rhombohedral EuSc(BO₃)₂ (R-3) was studied in r2SCAN, where its net magnetization equals 0.62 T.
Within r2SCAN, trigonal Y₃ZnAl₂ (P-3m1) is found to have a ħω_p (intraband, unscreened) of 3.16 eV, a minimum unscreened plasma energy over polarizations of 3.07 eV, a lowest volume plasmon energy E_p of 13.28 eV, a solar energy absorption of an opaque layer of 44 %, a visible light transmittance of a 10 nm film of 18 % and a hyperbolic window width of 0.00 eV.
Within r2SCAN, VCr2C2 (Cmcm) is found to have a Fermi-level density of states of 0.60 per eV per atom.
C5H5ClCuN3O2 (P21/c) was studied in r²SCAN+rVV10, where its elastic shear modulus equals 6.6 GPa, its tensile modulus equals 17.8 GPa, its Poisson's ratio (μ) equals 0.35, its theoretical density equals 2.19 g/cm3, its bulk modulus equals 18.1 GPa and its A_U equals 3.8.